alpha-aluminium oxide, Se<sub>O</sub>, charge +1, spin 1/2, about C2 symmetry, nucleus: O with 4 Al at 1.83 to 2.11 Å, 2.77 Å from the atom with the most spin, mean of 2 alike by DFT-HSE06 (remark: this charge is never the stable one) -> N<sub>p</sub>↑ − N<sub>p</sub>↓ in the atom's PAW sphere 0.011 electrons
alpha-quartz silicon(IV) oxide, Al<sub>Si</sub>–Na<sub>i</sub> center, charge +1, spin 1/2, about C1 symmetry, nucleus: O with 2 Si at 1.61 to 1.62 Å, 4.97 Å from the atom with the most spin by DFT-HSE06 (remark: HSE06, which gave the structure, may spread the hole too far) -> N<sub>p</sub>↑ − N<sub>p</sub>↓ in the atom's PAW sphere 0.009 electrons
wurtzite AlN (P63mc), K on Al's site, charge +1, spin 3/2, about C3v symmetry, nucleus: N with 3 Al at 1.82 to 1.83 Å and 1 K at 2.39 Å, 3.78 Å from the atom with the most spin by DFT-HSE06 (remark: a state with opposed spins is lower; the ground state is unsure) -> N<sub>p</sub>↑ − N<sub>p</sub>↓ in the atom's PAW sphere 0.027 electrons
wurtzite gallium mononitride (No. 186), Nb<sub>Ga</sub>, charge +1, spin 1/2, about C1 symmetry, nucleus: N with 3 Ga at 1.97 to 1.98 Å and 1 Nb at 2.05 Å, 2.05 Å from the atom with the most spin by DFT-HSE06 -> N<sub>p</sub>↑ − N<sub>p</sub>↓ in the atom's PAW sphere 0.005 electrons
monoclinic hafnium dioxide (No. 14), Ti<sub>Hf</sub>–O<sub>i</sub> center, charge +1, spin 1/2, about C1 symmetry, nucleus: O with 3 Hf at 2.04 to 2.13 Å and 1 O at 2.33 Å, 2.33 Å from the atom with the most spin by DFT-HSE06 -> N<sub>p</sub>↑ − N<sub>p</sub>↓ in the atom's PAW sphere 0.074 electrons
rutile (titanium(IV) oxide), Co<sub>Ti</sub>, charge +2, spin 3/2, about Cs symmetry, nucleus: O with 3 Ti at 1.94 to 1.97 Å, 3.31 Å from the atom with the most spin, mean of 2 alike by DFT-HSE06 (remark: a lower, rearranged state exists) -> N<sub>p</sub>↑ − N<sub>p</sub>↓ in the atom's PAW sphere 0.017 electrons
beta-gallia, Hf<sub>Ga</sub>–V<sub>Ga</sub> center, charge 0, spin 1, on the Ga site with 4 O at a mean 1.84 Å and the Ga site with 4 O at a mean 1.84 Å, about C2h symmetry, nucleus: O with 4 Ga at 1.88 to 2.10 Å, 2.77 Å from the atom with the most spin, mean of 4 alike by DFT-HSE06 -> N<sub>p</sub>↑ − N<sub>p</sub>↓ in the atom's PAW sphere 0.020 electrons
ordered Hf<sub>0.5</sub>Zr<sub>0.5</sub>O<sub>2</sub> (No. 7), Ti<sub>Hf</sub>–H<sub>i</sub> center, polar orthorhombic phase, Hf and Zr in alternate (001) planes, charge -3, spin 1, about C1 symmetry, nucleus: O with 2 Zr at 2.12 to 2.19 Å, 1 Ti at 2.18 Å and 1 Hf at 2.19 Å, 2.18 Å from the atom with the most spin by DFT-HSE06 -> N<sub>p</sub>↑ − N<sub>p</sub>↓ in the atom's PAW sphere 0.001 electrons
beta-trisilicon tetranitride, Ir<sub>i</sub>, charge 0, spin 1/2, about C1 symmetry, nucleus: N with 3 Si at 1.73 to 1.74 Å, 3.18 Å from the atom with the most spin by DFT-HSE06 -> N<sub>p</sub>↑ − N<sub>p</sub>↓ in the atom's PAW sphere 0.006 electrons
monoclinic zirconium oxide, C<sub>O</sub>–Sr<sub>Zr</sub> center, charge -1, spin 1/2, on the O site with 3 Zr at a mean 2.09 Å, about C1 symmetry, nucleus: O with 1 C at 1.44 Å and 3 Zr at 2.22 to 2.25 Å, 1.44 Å from the atom with the most spin by DFT-HSE06 -> N<sub>p</sub>↑ − N<sub>p</sub>↓ in the atom's PAW sphere 0.046 electrons
bixbyite indium sesquioxide (No. 206), Zn<sub>In</sub>–Zr<sub>In</sub> center, charge +1, spin 1/2, on the In site with 6 O at a mean 2.19 Å and the In site with 6 O at a mean 2.19 Å, about C1 symmetry, nucleus: O with 4 In at 2.15 to 2.27 Å, 2.66 Å from the atom with the most spin by DFT-HSE06 -> N<sub>p</sub>↑ − N<sub>p</sub>↓ in the atom's PAW sphere 0.075 electrons